According to PBEsol on HSE06 geometries, Ca on Ga's site next to a vacancy of N in wurtzite GaN (P63mc) (charge +1, spin 1/2, about Cs symmetry, nucleus: Ga with 4 N at 1.93 to 2.03 Å, 6.27 Å from the atom with the most spin) has a ⁶⁹Ga quadrupolar coupling constant C_Q of 19.5 MHz and a net unpaired spin inside the atomic Voronoi polyhedron of 0.003 electrons.
At the PBEsol on HSE06 geometries level, the magnesium-iron pair (Mg_Ga–Fe_Ga) in monoclinic gallium sesquioxide (charge 0, spin 2, on the Ga site with 6 O at a mean 2.00 Å and the Ga site with 6 O at a mean 2.00 Å, about C1 symmetry, nucleus: Ga with 4 O at 1.82 to 1.88 Å, 3.33 Å from the atom with the most spin) shows a ⁶⁹Ga quadrupolar coupling constant C_Q of 17.7 MHz and a net unpaired spin inside the atomic Voronoi polyhedron of 0.009 electrons.